According to GGA-PBEsol, BaCaAuAg (Amm2) has an atomic volume of 29 Å³/atom.
At the r2SCAN meta-GGA level, Hf₂Mo₃VC₆ (P3m1) shows an atomic volume of 11 Å³/atom.
At the DFT-LDA level, Ag₂HgGeTe₄ (I-42m) shows an atomic volume of 30 Å³/atom.
At the PET-OMAD-S (machine-learned potential) level, Cu₂Al (Cmmm) shows an atomic volume of 12 Å³/atom.